Computed values

Ir2PtPd in P4/mmm, on the lattice of Ir2PtNi by mBEEF => density of electronic states g(E) within roughly 0.2 eV on either side of the Fermi level 0.931 states/eV per atom, mean carrier speed at the Fermi energy 4.719 10⁵ m/s
Ti$_{2}$Cu$_{7}$ in #69 by r²SCAN => heat of formation -0.06 eV/atom
fcc Rn by TASK => calculated minimum direct band gap 8.474 eV
LiF$_{2}$H in #166, (11-20) biaxial strain, ε = +4.5% by rSCAN => total energy per atom referenced to zero strain 14.82 meV per atom, average of the two in-plane principal stresses (tension taken as positive) 6.696 GPa
Sn$_{2}$Ge$_{5}$Te$_{7}$ in #166, under uniaxial strain of +2% in the [0001] direction by LDA => calculated energy gap 0.00 eV
Hf$_{2}$N$_{2}$O in #12, (001) biaxial strain, ε = +2% by r²SCAN (remark: doubtful) => total energy per atom referenced to zero strain 11.54 meV per atom
AlAsSiS in #156 by PBEsol+D3(BJ) => hole effective mass m$_{h}$* harmonically averaged over directions 0.348 m0, arithmetic mean of the Voigt and Reuss shear moduli 25.10 GPa, polycrystalline Young's modulus (Hill) 62.82 GPa, elastic stiffness coefficient c$_{11}$ 132.1 GPa, elastic stiffness coefficient c$_{12}$ 30.83 GPa
Ti3In2 in R-3m by PET-OMat-S (machine-learned potential) => elastic stiffness coefficient c$_{44}$ 49.50 GPa, polycrystalline Poisson's ratio ν (Hill average) 0.338, aggregate compressional wave velocity V$_{P}$ 4.669 km/s, aggregate shear-wave velocity V$_{S}$ 2.311 km/s, Debye temperature (elastic) 288.8 K
In in P63/mmc by r²SCAN => crystallographic density D$_{x}$ 7.233 g cm⁻³, nearest-neighbor distance averaged over all atoms 3.299 Å, cell parameter a 3.299 Å, length of lattice vector c 11.19 Å, In-site bond length averaged over the 12 nearest neighbours 3.341 Å; vs lab value: In (A6, I4/mmm): density = 7.31 g/cm³ (298 K)
lead(IV) sulfide (PbS$_{2}$) in #140 by r²SCAN => crystallographic density D$_{x}$ 6.311 g cm⁻³, nearest-neighbor distance averaged over all atoms 2.412 Å, cell parameter a 6.149 Å, length of lattice vector c 7.552 Å, S-site bond length averaged over the 3 nearest neighbours 2.754 Å
TiTa3CN3 in P3m1 by r²SCAN => cell volume per atom 10.7 A^3/atom
MgScAlHfO$_{6}$ in #146, lattice parameters set to MgAlGaHfO$_{6}$ values by HSE (remark: doubtful) => average electron effective mass 1.65 m0
La$_{2}$Ag$_{3}$Au in #25 by HSE => heat of formation -0.44 eV/atom
PtMo$_{2}$Se$_{2}$Te$_{4}$ in #187 by r2SCAN+rVV10 => cell parameter a 3.557 Å, length of lattice vector c 20.84 Å, crystallographic density D$_{x}$ 7.673 g cm⁻³, nearest-neighbor distance averaged over all atoms 2.666 Å, shortest Te–neighbor distance in the first coordination shell 2.726 Å, longest Te–neighbour distance in the first coordination sphere 2.726 Å
PtInGa in #129 by r²SCAN => heat of formation -0.60 eV/atom
InAl$_{3}$N$_{2}$As$_{2}$ in #8, pressure: 1.5 GPa by r²SCAN => cell parameter a 12.69 Å, b-axis lattice constant 3.721 Å, length of lattice vector c 6.251 Å, crystallographic density D$_{x}$ 4.633 g cm⁻³, nearest-neighbor distance averaged over all atoms 2.059 Å, shortest In–neighbor distance in the first coordination shell 2.201 Å
ordered Ta$_{0.5}$Nb$_{0.5}$Pd$_{3}$ in #187, (11-20) biaxial strain, ε = -2% by r²SCAN => cell volume per atom 14.9 A^3/atom
Ti2Rh in I4/mmm, -1.5% uniaxial strain along [001] by GGA-PBEsol => density of electronic states g(E) within roughly 0.2 eV on either side of the Fermi level 0.490 states/eV per atom, mean carrier speed at the Fermi energy 4.028 10⁵ m/s, total energy per atom referenced to zero strain 1.918 meV per atom, uniaxial stress σ (positive in tension) -2.771 GPa
Ba$_{2}$Ge$_{2}$AsP$_{3}$ in #5 by HSE => calculated minimum direct band gap 1.441 eV
tricesium hexafluoroaluminate (Cs$_{3}$AlF$_{6}$) in #139 by GGA-PBEsol => heat of formation -3.12 eV/atom
Cs$_{2}$Rb$_{2}$Mg$_{4}$Sb$_{3}$As in #107 by GGA-PBEsol => calculated minimum direct band gap 1.121 eV
SnPbAs$_{2}$ in #160, +2.4% shear, axes [11-20] and [1-100] by HSE => density of electronic states g(E) within roughly 0.2 eV on either side of the Fermi level 0.383 states/eV per atom, mean carrier speed at the Fermi energy 8.377 10⁵ m/s
NbMo$_{2}$Si$_{3}$C$_{6}$ in #156 by GGA-PBEsol => heat of formation 0.18 eV/atom
TaMoFe$_{4}$ in #164, (0001) in-plane biaxial strain of +2.4%, no out-of-plane cell relaxation by GGA-PBEsol (remark: doubtful) => calculated energy gap 0.00 eV
beta-MoGe2 in I4/mmm, +0.8% uniaxial strain along [110] by MACE-MPA-0 (machine-learned potential) => total energy per atom referenced to zero strain 0.987 meV per atom, uniaxial stress σ (positive in tension) 2.472 GPa
Na$_{2}$TaNbO$_{6}$ in #44 by DD-r2SCANH => calculated energy gap 4.20 eV
Zr$_{3}$GeO$_{8}$ in #121, under uniaxial strain of -0.8% in the [001] direction by PET-OMAD-S (machine-learned potential) => total energy per atom referenced to zero strain 0.618 meV per atom, uniaxial stress σ (positive in tension) -2.306 GPa
CuBSSe in Cc, +1.6% biaxial strain in the (100) plane by sX-LDA => strong optical absorption onset E$_{onset}$ at 10 μm⁻¹ 3.567 eV, reflectance at 589 nm 24.20 %, n(589 nm) 2.937, imaginary refractive index (589 nm) 0.000, n(193 nm) 2.249, imaginary refractive index (193 nm) 1.214
beta-gallium(II) selenide in #194, under uniaxial strain of -1% in the [0001] direction by HSE06+D3 => mean transverse strain ε$_{trans}$ 0.013 %
Ca2AuP in R3m by N12 => bulk modulus B 40 GPa
Ti$_{2}$Cr in #139, (001) biaxial strain, ε = +3% by LDA (VWN) => calculated energy gap 0.00 eV
LiHg$_{2}$AlSe$_{4}$ in #82 by r²SCAN => heat of formation -0.75 eV/atom